optB88-vdW//rev-vdW-DF2 predicts that the reaction Ru(CH2CHCHCH2)(PhEt)* → Ru(cyclo[C(CH2CH2)CHCHCHCHCH])(CH2CHCHCH2)* + H* on Ru(10-15) precovered with 1.2 PhEt per nm² (1.69 nm² cell, PhEt: ethylbenzene) (remark: the same calculation in rev-vdW-DF2 missed its lab check on clean surfaces' barriers; the barrier may be too high, as the path starts above the reactants' lowest state) has a transition-state energy relative to the gas-phase reactant of -3.78 eV.

r2SCAN ΔSCF predicts that a Zn atom (neighbours O at 1.92, 1.94, 2.00 and 2.03 Å; nearest metal Zn at 3.05 Å) in amorphous multicomponent oxide with In, Ga and Zn cations in a mole ratio of 5:1:6 (pristine structure from quench run 5) (remark: not checked against measurements; a learned potential made the glass) has a Zn 2p XPS binding energy shift vs. the mean over Zn atoms in the defect-free film of -0.39 eV.

PBEsol on HSE06 geometries predicts that a complex of a Ca dopant on an Al site and a C dopant on an Al site (Ca_Al–C_Al) in alpha-aluminum oxide [R-3c, rhombohedral] (charge -1, spin 1/2, about C1 symmetry, nucleus: Al with 6 O at 1.83 to 1.97 Å, 2.7 Å from the atom with the most spin) (remark: the isotropic part lacks core polarization) has a ²⁷Al isotropic hyperfine coupling constant of 40.0 MHz and an axial part b of the aluminum-27 hyperfine interaction (A∥ = A_iso + 2b) of 2.46 MHz.

r2SCAN+rVV10 gives a surface N atom (bonded to 2 H and Si, and to Al of the adsorbate; donating an H bond to N; 0.1 Å below the adsorbate-free surface's top heavy atom) beside intact adsorbed AlEt3 on Si(100)-(2×1), with one NH2 and one H on each dimer, and every NH2 on the same side of the row (coverage 0.85 per nm²) a shortest N-H bond distance of 1.02 Å, a d_max(N–H) of 1.03 Å, a bond distance R(N–Si) of 1.82 Å, a N(surface)-Al(adsorbate) bond distance of 2.05 Å and a r(H···N) as hydrogen-bond donor of 2.23 Å.

PBEsol on HSE06 geometries gives Zn on Ga's site next to interstitial Li in beta-Ga2O3 [C2/m] (charge +2, spin 1, on the Ga site with 4 O at a mean 1.84 Å, about Cs symmetry, nucleus: Ga with 6 O at 1.92 to 2.06 Å, 2.02 Å from the atom with the most spin, mean of 2 alike) a C_Q(⁶⁹Ga) of 12.0 MHz and a N↑ − N↓ in the atom's Voronoi cell of -0.005 electrons.

r2SCAN meta-GGA gives oxygen interstitial (O_i) in a-In-Ga-Zn-O with In:Ga:Zn = 2:3:1 (site that relaxes to a peroxide ion in charge state 0, with one O bonded to Ga at 1.90 Å and In at 2.16 Å and the second O to Ga at 1.94 Å and Zn at 2.18 Å) (remark: a learned potential made the glass; not checked against measurements, and a related check on crystals missed; the RPA puts such levels lower in energy; one site in one model; includes a lasting rearrangement of the glass) a trap depth E_c − E_t (0/2-) of 1.23 eV.

rev-vdW-DF2 predicts that interstitial N just below the surface of Mo/Si-terminated tetragonal MoSi2(110) (N areal density 1.9 nm⁻², energetically preferred site between 2.15 and 4.3 Å deep) (remark: this method missed its lab check on pure metals) has an incorporation energy of N with μ_N = E(NH3) − 3/2 E(H2) (gas-phase molecules, negative when exothermic) of 3.19 eV and an energy relative to the N adatom of 3.63 eV.

rev-vdW-DF2//r2SCAN+rVV10 gives the etch step (*Ge)(*Si)(*SiH)GeH + HCl(g) → (*Si)(*SiH)GeHCl + *GeH (HCl breaking the Ge-Ge back bond) on (2×1) Si0.5Ge0.5(100) with one hydrogen atom chemisorbed on each atom of the surface dimers (reacting Ge (pre-reaction bonds Ge–H 1.54, Ge–Si 2.40/2.46, Ge–Ge 2.44 Å), 2.44 Å bond broken, 1.22 nm² slab cell) (remark: not checked against measurements; one random arrangement of the alloy) an adsorption energy E_ads before reaction (negative = exothermic) of -0.21 eV and a reaction energy from separated reactants to product of 0.26 eV.

ωB97M-V//ωB97X-D3(BJ) (ωB97X-V for some structures) gives the product complex of the gas-phase ligand exchange RuHF4 + AlH3 → RuH2F3 + AlH2F (quartet) (remark: not checked against measurements) an enthalpy at 298 K with respect to the infinitely separated reactants of -213.4 kJ/mol.

r2SCAN-D4/SMD//B3LYP-D4 with 12 explicit outer waters predicts that the reaction [Pd(C2H4NO2)(H2O)2]⁺ + C2H4NO2⁻ ⇌ [Pd(C2H4NO2)2] + 2 H2O in aqueous solution (ligand, in any protonation state: glycinate) (remark: the same calculation in ωB97M-V/SMD missed its lab check; the method's mean absolute error on like measurements is 2.9 log units) has a binding constant expressed as log10 K at 25 °C of 11.7.

HSE06 hybrid DFT gives vacant N site near the boundary between non-crystalline Al2O3 and non-crystalline Si3N4 (site in the amorphous Si3N4 film, 4.1 Å off interface 2, CN = 2 (Si)) (remark: one site in one model; this method missed its lab check; includes rebonding) an E − E_V of amorphous Si3N4 for the vertical 0 → +1 transition of 0.88 eV, a reorganisation energy released in charge state +1 after vertical charge transition from 0 of 2.05 eV and a ΔQ (+1/0) of 12.0 amu^½ Å.

optB88-vdW on rev-vdW-DF2 geometries predicts that an ordered monolayer of the carboxylic acid C12H24O2 (R-COOH → RCOO* + ½ H2, R = undecyl) on (111) face of bare aluminum (coverage 4.15 molecules nm⁻², 2 per surface cell) (remark: this kind of calculation missed its lab check; such changes were mostly too negative; noisy by about 0.05 eV; a thicker slab binds a little more weakly) has a WF shift vs. uncoated substrate of -1.41 eV.

r2SCAN meta-GGA predicts that Hf on In's site next to W on In's site in InGaZnO4 [P2/m] (with its cations ordered, on the In site with 6 O neighbours at a mean 2.19 Å and the In site with 6 O neighbours at a mean 2.19 Å, net spin 1 μB at charge +3 and 2 μB at charge +2, in a metastable form at charge +3) (remark: the pair isn't bound at some charges; such values missed their lab check) has a structural relaxation energy of the q = +3 state from the atomic positions of the q = +2 state of 0.82 eV, a HR factor, q = +3, starting at the q = +2 geometry of 20, an effective harmonic phonon energy of the q = +3 potential energy curve in the +3/+2 configuration coordinate diagram of 35 meV, an effective harmonic phonon energy of the q = +2 potential energy curve in the +3/+2 configuration coordinate diagram of 33 meV and a photoluminescence linewidth at 0 K for recombination of a valence-band hole with the defect in charge state +2 of 0.45 eV.

rev-vdW-DF2//r2SCAN+rVV10 predicts that the etch step (*Ge)(*GeH)GeF2 + HCl(g) → (*GeH)GeClF2 + *GeH (HCl breaking the Ge-Ge back bond; once the site has reacted with 1 HF) on Ge(110), with one H on each top Ge atom (1.36 nm² cell) (remark: not checked against measurements) has an adsorption energy E_ads before reaction (negative = exothermic) of -0.25 eV and a reaction energy from separated reactants to product of -0.63 eV.

rev-vdW-DF2 gives the reaction cyclo[C(CH)CHCHCHCH]* → cyclo[CCHCHCHCH]* + CH* on Si-terminated HfSi(210) (axes b < c < a) a carbon–carbon distance in the transition structure (bond being broken) of 2.00 Å, an absolute value of the transition-state imaginary frequency, frozen slab of 491 1/cm, a net Bader charge of the adsorbate at the transition state of -2.04 e and a ΔZPE‡ (forward) of -0.10 eV.

rev-vdW-DF2 gives a 5-atom Rh cluster on bare monoclinic ZrO2(-111) (lowest form found, unreacted with the surface) (remark: the same calculation in r2SCAN+rVV10 missed its lab check; rests on an intact structure that is metastable against reacting with the surface) a per-atom dissociation energy of the supported cluster into isolated adatoms of 1.27 eV and a dissociation energy for loss of one atom as an isolated adatom of 1.86 eV.

rev-vdW-DF2//r2SCAN+rVV10 gives the etch step (*N)2(*NH)Si(OH) + HCl(g) → (*N)2(*NH)SiCl + H2O(g) (HCl replacing OH) on NH2/NH-terminated β-Si3N4(0001) (6.0 NH2/nm², 6.0 NH/nm²) (A_cell = 1.50 nm²) (remark: not checked against measurements) an overall reaction energy (isolated reactants to isolated products) of 0.27 eV, a reaction energy from separated reactants to adsorbed products of -0.14 eV and a desorption energy of the gas-phase product of 0.41 eV.

PBE0-D3(BJ)/SMD//B3LYP-D4 with no outer waters and a literature proton hydration energy predicts that [Bi(HSO4)(H2O)7]²⁺ = [Bi(SO4)(H2O)6]⁺ + H2O + H⁺ (aqueous) (ligand, in any protonation state: sulfate) (remark: the same calculation in ωB97M-V/SMD missed its lab check; the method's mean absolute error on like measurements is 4.1 log units) has a dissociation constant (pKa, 25 °C) of -5.0.

HSE06 hybrid DFT gives a complex of a Ca dopant on a Ga site and a Ca dopant on a Ga site (Ca_Ga–Ca_Ga) in GaN (gallium nitride) (lowest-energy configuration for each charge state) (remark: the pair may not be bound; not checked against measurements) a change in defect formation energy at -1.5% volumetric strain under hydrostatic deformation, charge state -2, Fermi level at the VBM of 430 meV, a change in defect formation energy at +1.5% volumetric strain under hydrostatic deformation, charge state -2, Fermi level at the VBM of -423 meV, a ΔE_form (-2% biaxial strain, (001) plane, q = -2, E_F at VBM) of 893 meV, a ΔE_form (+2% biaxial strain, (001) plane, q = -2, E_F at VBM) of -1250 meV, a ΔE_form (-1% strain, uniaxial stress ∥ [100], q = -2, E_F at VBM, most stable orientation) of 78 meV and a ΔE_form (+1% strain, uniaxial stress ∥ [100], q = -2, E_F at VBM, most stable orientation) of -241 meV.

PBEsol on r2SCAN+rVV10 geometries gives a (0001)-cut slab of B4 (wurtzite, P63mc) AlN with 7 cationic layers and vacuum on both sides (2×2 slab, 3 OH⁻ on the positive face and 3 H⁺ on the negative face, 1 La on the Al sublattice of the middle layers per 33 Å² cell) (remark: not checked against measurements) a solution energy (taking up rock-salt LaN and giving off wurtzite AlN) of 3.399 eV per La.

GGA-PBEsol predicts that Si-terminated CoSi2(111)/Si-terminated 3C-SiC(111) coincidence interface with Ru on the Co site (1.10 nm² of interface per solute atom, surface cell ratio 9:13, relative rotation 13.9°, residual SiC strain 1.5% / 1.5%) (remark: the same calculation in r2SCAN missed its lab check; an idealized interface, with no sites tried inside the SiC; includes a transfer of charge that parted faces wouldn't have) has a Rice-Wang change in cleavage work per impurity atom (negative when embrittling), impurity left on the SiC side of the cleaved interface of 1.78 eV.

r2SCAN meta-GGA predicts that an O atom (bonded to 4 In; 2.99 Å from the defect) at interstitial H (charge -1; as a hydroxyl; nearest metals In at 2.4 Å, In at 2.7 Å, In at 2.7 Å, In at 2.8 Å and Zn at 2.8 Å) in non-crystalline In-Zn oxide of metal composition In:Zn = 2:1 (remark: such values missed their lab check; a learned potential made the glass; the structure isn't a minimum in HSE06; it may ionize in a larger cell; metals trap two of the electrons, and in HSE06 such forms are almost never as stable as charge +1) has a NQCC C_Q for ¹⁷O of -1.00 MHz and a quadrupolar asymmetry of 0.57.

rev-vdW-DF2 gives a cluster of 3 Sb atoms on a single layer of 1T-PtSe2 (lowest-energy geometry found, no chemical reaction with the support) (remark: the same calculation in r2SCAN+rVV10 missed its lab check; the intact adatom is only metastable) a per-atom dissociation energy of the supported cluster into isolated adatoms of 1.42 eV and a dissociation energy for loss of one atom as an isolated adatom of 2.04 eV.

HSE06 hybrid DFT gives a complex of a missing O atom and a Ti dopant on a Hf site (V_O–Ti_Hf) in HfO2 (hafnia) [Pca21, orthorhombic] (charge +1, spin 1/2, on the O site with 4 Hf at a mean 2.18 Å, about C1 symmetry, nucleus: O with 2 Hf at 2.03 to 2.09 Å and 1 Ti at 2.04 Å, 2.04 Å from the atom with the most spin) (remark: the electron may be partly the host's own) a Fermi contact hyperfine coupling a_iso of ¹⁷O of 2.24 MHz, an anisotropic part b of the ¹⁷O hyperfine interaction (A∥ = a_iso + 2b) of -2.28 MHz, an oxygen-17 quadrupole coupling constant (QCC) of 1.49 MHz, a η_EFG of 0.77, a N↑ − N↓ in the atom's Voronoi cell of 0.015 electrons and a p contribution to the site's PAW-sphere spin magnetisation of 0.001 electrons.

r2SCAN-D4/SMD//B3LYP-D4 predicts that the aqueous reaction Si(NH2)2(OH)-NH2 + F⁻ (Si–N cleavage, SiN_x cluster model) (plus 3 explicit H2O, etchant conc. 1 M, proceeding associatively) (remark: this method missed its lab check) has an Int3 adduct free energy vs. free reactants (25 °C) of 22.1 kJ/mol.

r2SCAN+rVV10 gives Pca2₁ ZrO2 with Mg on 6.25% and Nb on 12.5% of the cation sites (σ = 0, single SQS configuration, Zr26Nb4Mg2O64) (remark: not checked against measurements) a Hill-averaged bulk modulus of 190 GPa and a Hill average of the shear modulus, μ_H of 101 GPa.

r2SCAN+rVV10 gives the band of the Hf-O stretch of O bonded to Hf and Si (mixed with the Hf-O stretch of OH bonded to Hf; one mode per cell) at the reacting site after the step Hf-O-H* + SiH(NMe2)3 → Hf-O-SiH(NMe2)2* + HNMe2 (earlier: HfCl4 binds at O-H and loses Cl as HCl, then H2O replaces the grafted group's Cl with OH, releasing HCl (three times)) on OH-terminated α-cristobalite SiO2(101) with 4.9 single Si-OH groups per nm² (1.6 nm² per periodic cell) (remark: the product may have lower forms; less sure, as it couples to atoms that were held) a weight of the assigned motion in the band of 62 %.

ωB97M-V/SMD//B3LYP-D4 predicts that wet-chemical Si-H bond oxidation by aqueous H2O2 in a SiH(SiH3)F-H cluster representing silicon (3 additional explicit water molecules, 1 M etchant, stepwise oxidation) (remark: this method missed its lab check; in ωB97M-V/SMD it lies below a neighboring minimum, so is no barrier from that side) has a G_rel of the Si–O bond-forming, H-transfer transition state TS1 (25 °C, zero at separated reactants) of 36.9 kJ/mol.

r2SCAN-D4//ωB97X-D3(BJ) gives the gas-phase reaction of Hf(N(CH3)2)4 with SiH2Cl2 to form Hf(N(CH3)2)3(SiHCl2) and HN(CH3)2 (remark: not checked against measurements) an enthalpy change of the reaction at 298 K of 61.9 kJ/mol.

LAK on r2SCAN geometries gives an O atom (bonded to 1 In and 2 Ga; 2.87 Å from the defect) at an O vacancy holding two H (charge 0; as two H on metals; the missing O was bonded to 1 In and 2 Ga; nearest metals Ga at 1.9 Å, Ga at 2.0 Å, In at 2.5 Å, In at 3.1 Å and In at 3.3 Å) in non-crystalline In-Ga oxide of metal composition In:Ga = 2:1 (remark: such values missed their lab check; a learned potential made the glass) a NQCC C_Q for ¹⁷O of 5.19 MHz.

DD-PBE0 + transition-state theory with r2SCAN prefactors gives interstitial H in amorphous In-Si oxide (In:Si = 5:1) (155-atom sample no. 6) (remark: a learned potential made the glass; the activation energy is too high, to judge by measurements on In-Ga-Zn oxides) an effective activation energy of defect diffusion, charge state +1, 100 to 400 °C of 1.56 eV and an Arrhenius pre-exponential of the diffusivity as log10(D_0 in cm²/s), q = +1, T = 100–400 °C of -1.6.

HSE06 hybrid DFT predicts that Cl on C's site next to P on Si's site in 4H-SiC [P63mc] (4H polytype, charge +1, spin 1/2, on the hexagonal site of C and the hexagonal site of Si, about Cs symmetry, nucleus: P with 3 C at 1.81 Å and 3 Si at 2.47 Å, part of the defect, 4.25 Å from the atom with the most spin) (remark: rough, as it's sensitive to the k-mesh; the isotropic part lacks core polarization) has an isotropic ³¹P hyperfine coupling constant of 6.66 MHz and a b(³¹P) (A∥ = a + 2b) of 0.15 MHz.